First-principles data

hexagonal MnSb / r2SCAN meta-GGA / reflectance (450 nm): 47 % / reflectance (550 nm): 52 % / reflectance (633 nm): 56 % / reflectance (650 nm): 57 %
C3H9N3O2 (P2_12_12_1) / HSE06 hybrid DFT / calculated band gap: 6.3 eV
AsH2O4Tl (Fdd2) / r2SCAN meta-GGA / hole mass (along b): 3.5 m_e / hole mass (along a): 3.8 m_e / hole mass (along c): 5.5 m_e
okayamalite (B2Ca2O7Si) / r2SCAN meta-GGA / shear modulus: 94.3 GPa / Young's modulus: 235 GPa / Poisson ratio: 0.25 / density: 3.31 g/cm³ / hydrostatic bulk modulus: 154 GPa / universal anisotropy index: 0.15
Al2Cl8Mn (C2/c) / r²SCAN+U+rVV10 shifted to the HSE06 gap / onset of direct absorption at 1 per μm: 5.80 eV / calculated onset above band gap: 0.16 eV / onset of direct absorption at 10 per μm: 6.81 eV / direct absorption at 589 nm: 0.00 per μm / efficiency of an ideal solar cell 0.5 μm thick by direct absorption: 0.0 %
AgAl9Sc2 (P4/mmm) / r2SCAN meta-GGA / electrons per atom (filled shells, Sc 3d): 2.2 / band centre from the Fermi level (filled shells, Sc 3d): -2.19 eV / electrons per atom (filled shells, Ag 4d): 9.7 / band centre from the Fermi level (filled shells, Ag 4d): -6.30 eV / electrons per atom (filled shells, Al 3p): 2.2 / band centre from the Fermi level (filled shells, Al 3p): -4.03 eV
B2O6UYb (R-3) / r²SCAN+U / unscreened plasma energy of free electrons: 0.46 eV / lowest plasmon: 0.33 eV / interband onset: 3.86 eV / width of clear window above plasmon: 3.54 eV / sunlight absorbed by an opaque piece: 90 % / daylight through a 10 nm film: 97 %
Al3C3Mn2Mo4 (C2/c) / r2SCAN meta-GGA / plasma frequency: 2.79 eV / rms Fermi velocity: 2.83 ×10⁵ m/s / resistivity times mean free path: 19.2 ×10⁻¹⁶ Ω m² / lowest plasma frequency: 2.18 eV / highest plasma frequency: 3.08 eV / resistivity times mean free path along best axis: 16.3 ×10⁻¹⁶ Ω m²
NiO12P3Ti2 (R-3c) / r²SCAN+U / formation energy: -2.6 eV per atom
MoNb5 (P4/mmm) / r2SCAN meta-GGA / elastic constant (C11): 292 GPa / elastic constant (C12): 137 GPa / elastic constant (C13): 141 GPa / elastic constant (C33): 274 GPa / elastic constant (C44): 23.3 GPa / elastic constant (C66): 22.8 GPa
La2Pd4GaAs3 (P-4m2) / r2SCAN meta-GGA / mean Bader basin volume (La): 21.6 Å³ / mean Bader basin volume (Pd): 19.2 Å³ / mean Bader basin volume (Ga): 15.7 Å³ / mean Bader basin volume (As): 19.7 Å³
Br2OPu2Se (Pmc2_1) / r²SCAN+rVV10 / volume: 27 Å³ per atom
BiBrI2 (C2/m) / r²SCAN+rVV10 / electron mass within layers: 0.46 m_e / electron density of states mass: 0.77 m_e / effective density of conduction states at 300 K: 1.7e+19 per cm³ / distance to the next conduction band: 0.19 eV / hole mass: 0.95 m_e / hole mass within layers: 1.1 m_e
Co3In2O8 (C2/m) / r²SCAN+U / bulk over shear modulus: 2.63 / longitudinal sound speed: 6.78 km/s / transverse sound speed: 3.41 km/s / mean sound speed: 3.82 km/s / Debye temperature: 521 K / minimum lattice thermal conductivity: 1.6 W/(m K)
Cs2O8W (P2_1/c) / HSE06 hybrid DFT / calculated least direct gap: 4.25 eV / calculated band gap with spin-orbit coupling: 4.20 eV / calculated least direct gap with spin-orbit coupling: 4.24 eV
Cl6K3Ru (P2_1/c) / r²SCAN+rVV10 / formation energy: -1.7 eV per atom
AgPd5Sc3 (P6_3/mcm) / r2SCAN meta-GGA / interband ε2 (0.5 eV): 73 / interband ε2 (0.75 eV): 27 / interband ε2 (1 eV): 14 / interband ε2 (1.25 eV): 9.9 / interband ε2 (1.5 eV): 9.1 / interband ε2 (2 eV): 12
AgInSc2 (Fm-3m) / r2SCAN meta-GGA / reflectance (450 nm): 40 % / reflectance (550 nm): 45 % / reflectance (633 nm): 49 % / reflectance (650 nm): 49 %
YCu2O4 (I41/a) / r2SCAN meta-GGA / elastic constant (C11): 256 GPa / elastic constant (C12): 109 GPa / elastic constant (C13): 119 GPa / elastic constant (C33): 403 GPa / elastic constant (C44): 70.2 GPa / elastic constant (C66): 55.7 GPa
Ca4MgGa (C2/c) / r2SCAN meta-GGA / states at the Fermi level per eV per atom of its element (Ca 3d): 0.83 / states at the Fermi level per eV per atom of its element (Ga 4s): 0.019 / states at the Fermi level per eV per atom of its element (Ga 4p): 0.96
CaCo4Ga2La2 (C2/m) / r2SCAN meta-GGA / field gradient Vzz (Ca): -4.87 ×10²¹ V/m² / field gradient's asymmetry (Ca): 0.09 / quadrupole coupling size (Ca): 4.80 MHz / highest NQR line (Ca): 1.03 MHz / field gradient Vzz (La): 14.1 ×10²¹ V/m² / field gradient's asymmetry (La): 0.81
MgCo2(PO4)2F2 (P-1) / r²SCAN+U shifted to the HSE06 gap / refractive index at 589 nm (at 60° from c): 1.83 / refractive index at 589 nm (at 34° from b): 2.21 / refractive index at 589 nm (at 30° from c): 2.35
Hf6RhZn5 (Immm) / r2SCAN meta-GGA / formation energy: -0.3 eV per atom
BaCl6Te (C2/m) / r²SCAN+rVV10 / hole mass (at 11° from [101]): 0.37 m_e / hole mass (along b): 0.57 m_e / hole mass (at 4° from [10−1]): 0.75 m_e